Calculated properties

According to VASP (PBE, rigid bands), the CH$_3$–Ge$_4$Si$_2$–Br slab with +2% strain and electron doping of 2.0×10¹³ cm⁻² has an energy-gap Stark shift of 82 meV and a CET of 1.75 nm.

According to our DFT code (LDA, rigid bands), H|Ge1Si1|H with 5×10¹² electrons per cm² has an energy-gap Stark shift of 11 meV.

According to our DFT code (LDA, rigid bands), H|Ge1Si2|H with 24×10¹² electrons per cm² has an energy-gap Stark shift of 73 meV, a V$_G$ of 2.44 V and a CET of 1.67 nm.

At the VASP (PBE, rigid bands) level, Cl|Si4|H with 5.5×10¹² electrons per cm² shows an energy-gap Stark shift of 15 meV.

According to r2SCAN meta-GGA, F|Si3|CH3 at −1% strain with 17×10¹² holes per cm² has an energy-gap Stark shift of 19 meV.

At the VASP (PBE, rigid bands) level, CH3|Ge2Si2|CH3 with 5.5×10¹² electrons per cm² shows an energy-gap Stark shift of 123 meV.

According to VASP (PBE, rigid bands), H|Ge2|Br at −1% strain with 12.5×10¹² electrons per cm² has an energy-gap Stark shift of -69 meV.

At the VASP (PBE, rigid bands) level, Cl|Ge2Si3|H at +1% strain with 8×10¹² holes per cm² shows an energy-gap Stark shift of 162 meV.

At the DFT code (LDA, rigid bands) level, H|Ge2Si2|CN at −1% strain with 14.5×10¹² holes per cm² shows an energy-gap Stark shift of 104 meV.

According to our DFT code (LDA, charged gate), CH3|Si1Ge2Si1|NC at −2% strain with 19×10¹² electrons per cm² has an energy-gap Stark shift of -70 meV, a V$_G$ of 3.15 V and a CET of 1.56 nm.

According to our DFT code (LDA, charged gate), CN|Si3|H at −2.6% strain with 12×10¹² electrons per cm² has an energy-gap Stark shift of -1 meV and a CET of 1.73 nm.

According to Quantum ESPRESSO (PBE, charged gate), CN|Ge1Si1Ge2Si1|Cl at −3% strain with 8.3×10¹² electrons per cm² has an energy-gap Stark shift of -49 meV, a V$_G$ of -2.80 V and a CET of 1.80 nm.

According to our DFT code (LDA, rigid bands), NC|Si3|CH3 with 12×10¹² electrons per cm² has an energy-gap Stark shift of 2 meV, a V$_G$ of -2.43 V and a CET of 1.74 nm.

According to VASP (PBE, rigid bands), the H/Si$_3$/H stack (strain −1%, 1.5e13 holes/cm²) has an energy-gap Stark shift of -14 meV, a V$_G$ of -1.28 V and a CET of 1.74 nm.

According to our DFT code (LDA, rigid bands), H|Ge3|F at −1.5% strain with 8×10¹² holes per cm² has an energy-gap Stark shift of -39 meV.

According to Quantum ESPRESSO (PBE, charged gate), the CN-terminated Ge$_1$Si$_1$ slab with an H-passivated back side at −1.7% strain and a sheet electron concentration of 25×10¹² cm⁻² has an energy-gap Stark shift of 74 meV.

At the r2SCAN meta-GGA level, Br|Si2|Cl with 12×10¹² electrons per cm² shows an energy-gap Stark shift of 2 meV and a CET of 1.43 nm.

At the VASP (PBE, rigid bands) level, H|Ge2Si1|H at −0.7% strain with 5×10¹² electrons per cm² shows an energy-gap Stark shift of 61 meV, a V$_G$ of 1.53 V and a CET of 1.79 nm.

At the Quantum ESPRESSO (PBE, charged gate) level, CN|Ge2Si1Ge2Si1|Cl at −3% strain with 8.3×10¹² electrons per cm² shows an energy-gap Stark shift of -37 meV, a V$_G$ of -2.85 V and a CET of 1.85 nm.

At the VASP (PBE, rigid bands) level, H|Si5|H at +1.5% strain with 12×10¹² electrons per cm² shows an energy-gap Stark shift of -53 meV, a V$_G$ of 1.68 V and a CET of 1.84 nm.

According to our DFT code (LDA, charged gate), H|Si2|Cl at +1% strain with 18×10¹² holes per cm² has an energy-gap Stark shift of -29 meV, a V$_G$ of -1.78 V and a CET of 1.70 nm.

At the VASP (PBE, rigid bands) level, n-type H–Ge$_2$Si$_3$–CH3 with a 2D carrier density of 7.5×10¹² cm⁻² under a tensile strain of 2.2% shows an energy-gap Stark shift of 147 meV.

At the Quantum ESPRESSO (PBE, charged gate) level, F|Si5|H at +1.5% strain with 16×10¹² electrons per cm² shows an energy-gap Stark shift of 14 meV.

At the DFT code (LDA, charged gate) level, CH3|Ge3Si1|Cl with 10×10¹² holes per cm² shows an energy-gap Stark shift of 12 meV and a V$_G$ of 0.0716 V.